First-principles data

## CPb5SiSn [I-4, no. 82]
DFT-PBEsol results
compression modulus: 44 GPa

## InS2Sc [R-3m, no. 166]
DFT-PBEsol results
compression modulus: 55 GPa

## CsKS [R-3m]
PET-OMAD-S (machine-learned potential) results
compression modulus: 17 GPa

## MnSi2W5 [P-4m2, no. 115]
DFT-PBEsol results
compression modulus: 291 GPa

## Cd5SSe2Te2 [R3m]
DFT-PBEsol results
compression modulus: 66 GPa

## NNi2PtZn [P4/mmm, no. 123]
DFT-PBEsol results
compression modulus: 214 GPa

## Ge2PbSn [P3m1, no. 156]
rev-vdW-DF2 results
compression modulus: 38 GPa

## CuMo2Rh [I4/mmm, no. 139]
DFT-PBEsol results
compression modulus: 258 GPa

## LaPdSi2Zn [I-4m2, no. 119]
DFT-PBEsol results
compression modulus: 119 GPa

## In4BSb5 [Imm2]
DFT-PBEsol results
compression modulus: 48 GPa

## InAl3P2Sb2 [Cmm2]
PET-OMAD-S (machine-learned potential) results
compression modulus: 61 GPa

## CsLaSe2 [P-3m1]
PET-OMat-S (machine-learned potential) results
compression modulus: 29 GPa

## ClSbSr2 [R-3m, no. 166]
AM05 results
compression modulus: 27 GPa

## IrNiSi2 [Pmn21, no. 31]
PET-OMat-S (machine-learned potential) results
compression modulus: 186 GPa

## Al5InSb6 [R3, no. 146]
DFT-PBEsol results
compression modulus: 52 GPa

## AlGa3N3P [Cm, no. 8]
PET-MAD-S 1.6 (machine-learned potential) results
compression modulus: 152 GPa

## C3SSe2Y6 [C2/m, no. 12]
DFT-PBEsol results
compression modulus: 106 GPa

## CdO4Sc2 [Fd-3m, no. 227]
MACE-MPA-0+D3(BJ) (machine-learned potential) results
compression modulus: 144 GPa

## Ni2Ti [Fd-3m, no. 227]
EAM (force field) results
compression modulus: 144 GPa

## RaCd2Bi2 [P-3m1]
PET-MAD-S 1.6 (machine-learned potential) results
compression modulus: 43 GPa

## Mo4PdSi5 [P4/mmm]
PET-MAD-S 1.6 (machine-learned potential) results
compression modulus: 193 GPa

## Au2SbSc [P4/mmm, no. 123]
DFT-PBEsol results
compression modulus: 115 GPa

## lithium indium sulfide [Pmn21, no. 31]
PET-OMAD-S (machine-learned potential) results
compression modulus: 34 GPa

## Mg2SrY [P4/mmm, no. 123]
DFT-PBEsol results
compression modulus: 30 GPa